compound  symmetry  system  theory  remark  result
Ti₂Nb₂CuZn  Pmma  -  DFT-r2SCAN  -  total magnetic moment per atom 0.0 μB/atom
SiC: 4H-SiC with 1 B, 2 C and 1 N added, and 1 Si removed, in charge state +1, structure 5a9776  -  -  Ours   (PBEsol)  -  ΔE vs. initial structure -0.07 eV
ErFe₂Si₂  I4/mmm  -  DFT-r2SCAN  4f moments left out  total magnetic moment per atom 1.0 μB/atom
B2 CoAl  Pm-3m  (110) surface, no spin  DFT-PBE  -  specific surface energy 2.1 J/m2